Computed values

tetragonal Ca2 Pd1 Pt3 Sb4 (space group P4̄m2, No. 115) by r2SCAN -> spectral width of the hyperbolic regime 0.00 eV, ⟨ε2^inter⟩ (800–2500 nm) 33
orthorhombic Al5 Hf1 Pd6 (space group Immm, No. 71) by r2SCAN -> spectral width of the hyperbolic regime 0.00 eV, ⟨ε2^inter⟩ (800–2500 nm) 35
monoclinic Au1 Pd1 Zn4 (space group C2/m, No. 12) by r2SCAN -> spectral width of the hyperbolic regime 0.00 eV, ⟨ε2^inter⟩ (800–2500 nm) 21
hexagonal Al3 Mg3 Sc2 (space group P6̄m2, No. 187) by r2SCAN -> spectral width of the hyperbolic regime 0.00 eV, ⟨ε2^inter⟩ (800–2500 nm) 37